Calculated properties

[DFT (r2SCAN)] BaCoRhGe2(101) (I-4m2), Ge-terminated, with Rh beneath: E_vac − E_F = 4.22 eV
[r²SCAN with HSE06 band edges] La2Si2O7 (P1), As substitutional on Si, site 1a at 0.46 0.87 0.05: ZPL (h⁺ capture at q = -3) = 5.64 eV, d_FC (hole capture, initial charge state -3) = 1.40 eV, average phonon energy for hole capture in charge state -3 = 42 meV, S (Huang–Rhys, lower bound) for h⁺ capture at q = -3 = 33.3, classical hole capture barrier (q = -3) = 3.19 eV, photoluminescence peak energy for radiative recombination of a valence-band hole with the defect in charge state -3 = 4.23 eV
[DFT (r2SCAN)] GdLuO3(110) (Pnma), terminated by Gd (out of GdO), with O, O (out of GdO), O, 2 Lu, O, GdO, O, O, GdO and O beneath: surface energy per unit area = 1.53 J/m2
[r²SCAN with HSE06 band edges] La2Zn2O5 (Pnma), N on O's site, site 4c at 0.4 0.25 0.88, in the growth that favours it most (remark: further charges may be stable): formation energy E_f of the defect with charge +1 for a Fermi level at the top of the valence band = 3.50 eV, formation energy E_f of the defect with charge 0 for a Fermi level at the top of the valence band = 2.83 eV, formation energy E_f of the defect with charge -1 for a Fermi level at the top of the valence band = 3.13 eV